Crystal, Symmetry, Method, Heat of formation [eV atom⁻¹]
Pb3ZnTe4, P-43m, PBEsol, -0.1
CoCuSn3, P63mc, r²SCAN, 0.1